Within GGA-PBEsol, monoclinic MnVCo6Si4 (space group C2/m) is found to have an average nearest-neighbor distance at the 14-coordinate Si site of 2.568 angstrom.